First-principles data

Task: estimate the HSE result for Zn_{Ti} in anatase titanium dioxide (net spin 2 μB at charge +2 and 1 μB at charge +1) (remark: the same atoms are lower as another defect; the carrier changes its orbital on the way; such barriers missed their lab check, and real ones can be far lower).
Answer: Marcus activation energy for electron capture by the defect in charge state +2 0.86 eV

Task: estimate the r2SCAN+rVV10 result for ZrO₂ in the monoclinic P21/c structure, Mg content 3.12% of cation sites, oxygen-vacancy content 1.56% compensating and 1.56% uncompensated, per oxygen site (stress-free, one quasi-random Zr31MgO62 cell) (remark: not checked against measurements).
Answer: Hill-averaged bulk modulus 170 GPa and VRH shear modulus 87 GPa

Task: estimate the r2SCAN-D4//ωB97X-D3(BJ) result for the product complex in the WOCl₃ + GeH₃Cl abstraction channel of the gas-phase WOCl₄ + GeH₃ reaction (doublet) (remark: not checked against measurements; strong spin-orbit coupling is left out).
Answer: H(298 K) − ΣH(free reactants, 298 K) -139.3 kJ mol⁻¹

Q: What does r2SCAN+rVV10 give for a substrate-free HfO₂ film 8 cation layers thick, cut parallel to the (112) plane of the tetragonal P42/nmc crystal (indexed on a 3.6 × 3.6 × 5.2 Å cell, with 1 H2O taken up on each face per 36 Å² cell) (remark: this method missed its lab check; the bare film is only metastable; it may have no barrier to the lower form; only metastable)?
A: The ΔE_ads per H₂O vs. the bare slab (exothermic if negative) is -2.716 eV.

Q: What does DD-PBE0 on HSE06 geometries give for C on Al's site next to La on Al's site in alpha-Al2O3 (R-3c) (charge -2, spin 1/2, about C1 symmetry, nucleus: O with 4 Al at 1.84 to 1.99 Å, 2.37 Å from the atom with the most spin)?
A: The ¹⁷O A_iso is -25.0 MHz, the uniaxial hyperfine constant b of the oxygen-17 nucleus (A∥ = a + 2b) is -6.04 MHz, the ¹⁷O quadrupole coupling constant is 2.62 MHz and the N↑ − N↓ in the atom's Voronoi cell is 0.036 electrons.

Task: estimate the PBE0-D3(BJ)/SMD//B3LYP-D4 with no outer waters result for Zr(OH)₄(H₂O)₂ + C₅H₂F₆O₂ = Zr(C₅HF₆O₂)(OH)₃(H₂O) + 2 H₂O (aqueous) (ligand, in any protonation state: hexafluoroacetylacetonate) (remark: not checked against measurements, and ωB97M-V/SMD's mean absolute error on binding constants is 9.3 log units).
Answer: base-10 logarithm of the equilibrium constant at 25 °C 11.0

Task: estimate the r2SCAN+rVV10 result for a lone Al adatom on biaxially stretched single-layer WS₂ (3% tensile strain) (remark: this method missed its lab check on metal adatoms; may depend on the cell and k-mesh).
Answer: adatom adsorption energy E_ads (gas-phase atom as zero, negative if bound) -1.467 eV

Q: What does ωB97M-V//ωB97X-D3(BJ) give for the gas-phase dissociative electron attachment e⁻ + MgCp(SiMe3) → MgCp⁻ + SiMe3 (remark: not checked against measurements)?
A: The thermochemical threshold Eth(0 K) is 1.55 eV.

Task: estimate the r2SCAN ΔSCF result for a nearest-neighbor Al_{Ga}–Ge_{Ga} pair in wurtzite gallium nitride (charge +1, atom: Al with 4 N at 1.88 to 1.94 Å, part of the defect) (remark: such values missed their lab check, which had only other elements).
Answer: Al 2p core-level binding energy shift relative to substitutional Al on the Ga site in charge state 0 0.50 eV, initial-state Al 2p binding-energy shift with respect to the Al_Ga defect with charge 0 0.50 eV and final-state screening term in ΔEB(Al 2p) relative to Al_Ga(q = 0) 0.00 eV

Task: estimate the HSE result for a nearest-neighbor S_{O}–Va_{Zn} pair in B4 zinc oxide (charge +1, spin 1/2, about C1 symmetry, nucleus: O with 4 Zn at 1.93 to 2.01 Å, 3.7 Å from the atom with the most spin).
Answer: atomic p spin population ρp (PAW sphere) 0.018 electrons

Task: estimate the PBEsol ΔSCF on r2SCAN+rVV10 geometries result for a surface Ga atom (bonded to 3 O, and to O of the adsorbate; 0.2 Å below the adsorbate-free surface's top heavy atom) beside intact adsorbed hexafluoroacetylacetone (enol) on pristine β-Ga₂O₃(010) (coverage 0.73 per nm²) (remark: its lab check passed, but had no case like this; the surface is metastable, as it has a lower form; at best metastable, as a reacted form is lower; a bond of the surface opens).
Answer: ΔBE(Ga 2p3/2) vs. the substrate peak 0.09 eV

Q: What does r2SCAN + T-matrix and Boltzmann transport give for As_{O} in rutile tin dioxide (P4₂/mnm) (charge +5, As relaxed off the site, like an interstitial beside a vacancy, no free-carrier scattering, 1e20 defects/cm³) (remark: this method missed its lab check on dopants that give free carriers; the defect's scattering is probably a little low; its structure depends on the supercell's size)?
A: The in-plane (⊥ c) lattice thermal conductivity at room temperature is 16.9 W/m·K and the lattice contribution to the thermal conductivity in the c direction at room temperature is 25.4 W/m·K.

Q: What does HSE give for the near-interface indium dangling bond (backed by two arsenic atoms and one oxygen atom) in a stack of Al₂O₃ on indium-terminated InAs(001) (0.7 Å into the InAs from interface 2, the lower cation-terminated (001) face of InAs against Al2O3, total charge 0, reaction: among the atoms of In• + HF, a step that breaks In-As and F-H and forms In-O, In-H and Al-F) (remark: one path at one site in one model; not checked against measurements)?
A: The energy of the initial state with respect to the neutral dangling bond plus free HF is 1.05 eV.

Q: What does HSE give for (O₂)_i in a-InGaO (In:Ga = 3:1) (remark: a learned potential made the glass; not checked against measurements, and a related check on crystals missed)?
A: The spread (standard deviation) of the effective U across sites neighbouring voids is 0.38 eV.

Q: What does r²SCAN give for an O atom (bonded to 1 In and 3 Zn; 3.64 Å from the defect) at an O vacancy (charge 0; the missing O was bonded to 4 Zn; nearest metals Zn at 1.4 Å, Zn at 1.6 Å, Zn at 1.7 Å, Zn at 2.3 Å and Zn at 3.1 Å) in amorphous indium zinc oxide with an atomic In:Zn ratio of 1:2 (remark: not checked against measurements; a learned potential made the glass; with the core hole its sign may differ)?
A: The O 1s XPS binding energy shift (initial-state approximation) referenced to the mean of all O sites in the defect-free film is -0.05 eV and the initial-state O 1s core-level binding energy shift relative to the same atom in the defect-free structure is 0.06 eV.

Task: estimate the r²SCAN result for the Ag_Mo + O_i defect complex in molybdenum (Im-3m) (108-site supercell, 2.11 Å apart, sharing no host neighbours, O beside 5 Mo).
Answer: change in relaxation volume upon pair formation -0.5 Å³, largest shift in position of any host atom 0.35 Å, net Bader charge of silver -0.43 e, closest Ag-Mo contact 2.62 Å, off-centre shift of silver relative to its lattice site 0.52 Å and net Bader charge of oxygen -1.23 e

Q: What does r2SCAN-D4//ωB97X-D3(BJ) give for the gas-phase proton-transfer reaction BBrI₂ + HI → BI₃ + HBr?
A: The ΔH of reaction at 298 K is 14.6 kJ mol⁻¹.

Q: What does HSE give for a nearest-neighbor Ti_{Si}–Oᵢ pair in 4H-silicon carbide (4H polytype, charge -1, spin 1/2, on the quasi-cubic site of Si, about Cs symmetry, nucleus: Si with 4 C at 1.84 to 1.92 Å, 2.96 Å from the atom with the most spin) (remark: this charge is never the stable one; sensitive to the k-mesh; rough, as it's sensitive to the k-mesh; the isotropic part lacks core polarization)?
A: The weakest principal silicon-29 hyperfine coupling is -2.84 MHz, the ²⁹Si principal hyperfine coupling constant (intermediate in magnitude) is 3.88 MHz and the largest-magnitude principal value of the ²⁹Si hyperfine tensor is 4.51 MHz.

Task: estimate the r²SCAN result for interstitial molybdenum diffusion in cubic gallium arsenide (path: the lowest for long-range travel, charge 0) (remark: a change of spin could lower the barrier; this method missed its lab check).
Answer: volume of migration, defined as +∂Em/∂p 18.8 Å³, strain derivative of the migration barrier for biaxial strain in the (001) plane (tensile positive), minimum over orientations -115 meV/%, dE_m/dε for in-plane biaxial strain, (001) plane (ε > 0 in tension, max. over orientations) -62 meV/%, minimum strain derivative of the migration barrier over orientations, uniaxial stress along [110] (tensile strain positive) -71 meV/% and (∂Em/∂ε)_max over orientations, uniaxial stress along [110], tension positive -5 meV/%

Q: What does HSE06-D3(BJ)//r2SCAN+rVV10 with a ωB97M-V cluster correction give for the etch step (*CH2)SiF(CH3)2 + HF(g) + NH3(g) → *CH3 + NH3(g) + SiF2(CH3)2(g) (HF breaking the last Si-C back bond, with NH3 as the proton's relay) on α-cristobalite SiO₂(101) slab terminated by 4.9 single Si–OH groups per nm² of surface (1.63 nm² cell) (remark: r2SCAN+rVV10 missed its lab check on barriers; a higher saddle may lie on the way)?
A: The reaction barrier measured from the adsorbed initial state is 1.64 eV, the transition-state energy relative to the separated reactants is 0.22 eV, the activation energy of the reverse reaction starting from the adsorbed products is 2.39 eV and the overall activation energy (maximum energy rise from any state to any later state, desorption included) is 1.64 eV.

Q: What does r2SCAN on rescaled PBEsol geometries give for an isolated 0.79 nm thick (0001) slab of cobalt (P6₃/mmc) (4 atomic layers, with 9.6 O atoms/nm² adsorbed in an ordered layer on the top face, 300 K, current along [11-20]) (remark: not checked against measurements)?
A: The ballistic conductance per unit width at E − EF = -0.2 eV is 7.45 G₀/nm, the ballistic conductance per unit width at E − EF = -0.1 eV is 7.97 G₀/nm, the ballistic conductance per unit width at E − EF = +0.1 eV is 7.87 G₀/nm and the ballistic conductance per unit width at E − EF = +0.2 eV is 8.27 G₀/nm.

Task: estimate the DD-RSH-CAM result for Ga_{Pb} in rocksalt lead selenide (Fm-3m) (remark: spin-orbit coupling matters here, and is left out; this method missed its lab check).
Answer: E(+/-) - E_VBM 0.36 eV and E_CBM - E(+/-) 0.18 eV

Task: estimate the GGA-PBEsol result for Cl randomly substituted for Cu in CuAl (C2/m) (6.0 per 100 lattice sites, or 12% of the Cu sites) (remark: the lattice partly rebuilt itself on relaxing).
Answer: DOS at EF 0.25 states/(eV atom)

Task: estimate the r2SCAN+rVV10 result for the reaction Cd* + F* + Sn(acac)2(g) → Cd(acac)* + SnF(acac)(g) at a top Cd atom (originally bonded to 7 F) on CdF2(111) (1.50 nm² cell) (remark: not checked against measurements).
Answer: ligand uptake energy (negative = exothermic) -0.27 eV